{"formula": "cubic Rb2HgAsI6", "sg": "#225", "xc": "r²SCAN+rVV10", "transport spin polarisation Pt (negative for minority spin) [%]": 0.00, "√⟨v_F²⟩ [10⁵ m/s]": 7.57, "ωp,min over all directions [eV]": 2.77, "electron mean free path–resistivity product λρ_0 [10⁻¹⁶ Ω m²]": 51.1, "resistivity–mean free path product along the most favorable axis [10⁻¹⁶ Ω m²]": 51.1, "resistivity scaling figure of merit ρ0 × λ (worst axis) [10⁻¹⁶ Ω m²]": 51.1}
{"formula": "monoclinic Ca2Sn2AsP3", "sg": "#5", "xc": "r²SCAN+rVV10", "magnetic moment [μB per atom]": 0.0}
{"formula": "rhombohedral Zn2NiSeO6", "sg": "#146", "case": "temperature: 300, grain: 20", "xc": "Boltzmann equation in the hybrid HSE06", "remark": "without scattering by spins", "average lattice thermal conductivity at 300 K from the Boltzmann transport equation (HSE06) [W/m·K]": 4.92, "κL along the lowest-κ direction at 300 K (HSE06, BTE) [W/m·K]": 3.54, "lattice thermal conductivity anisotropy ratio κ_max/κ_min at 300 K (BTE, HSE06)": 1.58, "orientation-averaged phonon thermal conductivity at 300 K for a crystallite size of 20 nm, calculated with the HSE06 hybrid functional [W/m·K]": 2.3}
{"formula": "hexagonal MgCu2", "sg": "#194", "case": "(10-10) slab", "xc": "DFT-r2SCAN", "electron work function [eV]": 3.8}
{"formula": "tetragonal NaBaNb2O6", "sg": "#123", "xc": "r²SCAN, for the best-conducting or the mean polarisation", "energy ħω_pl of the lowest plasma resonance (highest-conductivity or mean polarisation) [eV]": 1.79}
{"formula": "tetragonal MgBeSi2P4", "sg": "#82", "xc": "HSE06 with spin-orbit coupling, on the junction's k-mesh", "calculated energy gap Eg of the crystal forming the junction (spin-orbit interaction included) [eV]": 1.94}
{"formula": "tetragonal MgBeTe2", "sg": "#122", "xc": "DFT-HSE06", "calculated smallest valence-to-conduction band separation at the same k-point [eV]": 2.86, "calculated E_gap with SO coupling [eV]": 2.58, "density ρ [g/cc]": 4.35, "decomposition energy ΔEd (compound minus competing phases) [meV atom⁻¹]": 39}
{"formula": "tetragonal ZrZnGa2", "sg": "#123", "xc": "DFT-r2SCAN", "atomic volume [A^3/atom]": 17}
{"formula": "orthorhombic Zr3RuO", "sg": "#63", "xc": "DFT-r2SCAN", "magnetic moment [μB per atom]": 0.0}
{"formula": "ThBi", "sg": "Pm-3m", "xc": "DFT-r2SCAN", "atomic volume [A^3/atom]": 31}
{"formula": "orthorhombic Mo4O11", "sg": "#26", "xc": "r²SCAN+U", "modulus of the electron spin polarization P(EF) [%]": 5}
{"formula": "tetragonal EuVO4", "sg": "#141", "xc": "DFT-r2SCAN", "density ρ [g/cc]": 5.31, "decomposition energy ΔEd (compound minus competing phases) [meV atom⁻¹]": -153, "cohesive energy [eV per atom]": 6.02}
{"formula": "cubic Zr2TcRu", "sg": "#225", "xc": "DFT-r2SCAN", "bulk modulus B0 [GPa]": 190}
{"formula": "tetragonal TlBi2Te", "sg": "#123", "case": "(111) slab", "xc": "r²SCAN+rVV10", "electron work function [eV]": 4.4}
{"formula": "cubic SnTe", "xc": "r²SCAN+rVV10", "remark": "only rough, in a semimetal", "second-highest principal plasma energy divided by the highest": 1}
{"formula": "trigonal Ge2Te3", "sg": "#162", "xc": "r²SCAN+D4", "calculated electronic band gap [eV]": 0.0}
{"formula": "monoclinic Ti3V2O9", "sg": "#15", "xc": "r²SCAN+U, Reuss's bound at 300 K", "B_Reuss at 300 K at the r2SCAN+U level [GPa]": 211.0}
{"formula": "berlinite (AlPO4)", "xc": "DFT-HSE06", "calculated smallest valence-to-conduction band separation at the same k-point [eV]": 7.82}
{"formula": "triclinic Al(SO4)F", "sg": "#2", "xc": "r²SCAN+rVV10", "density ρ [g/cc]": 3.15, "decomposition energy ΔEd (compound minus competing phases) [meV atom⁻¹]": -9, "cohesive energy [eV per atom]": 5.15}
{"formula": "ScNbP", "sg": "Pnma", "case": "(101) surface", "xc": "DFT-r2SCAN", "specific surface energy [J/m2]": 1.8}
{"formula": "LiCaMgSiN3", "sg": "C2/m", "xc": "DFT-r2SCAN", "magnetic moment [μB per atom]": 0.0}
{"formula": "tetragonal Hg3BeTe4", "sg": "#121", "case": "(001) slab", "xc": "r²SCAN+rVV10", "valence band maximum below the vacuum level [eV]": 5.1}
{"formula": "tetragonal Tl2MgSnTe4", "sg": "#121", "case": "temperature: 300", "xc": "Boltzmann equation in PBEsol", "mean relative phonon linewidth at 300 K (BTE, PBEsol) [%]": 8.06}
{"formula": "tetragonal Fe8Ga", "sg": "#139", "xc": "r²SCAN, for the best-conducting or the mean polarisation", "remark": "above a zero of ε1 at 3.21 eV that is too damped to count", "energy ħω_pl of the lowest plasma resonance (highest-conductivity or mean polarisation) [eV]": 16.19}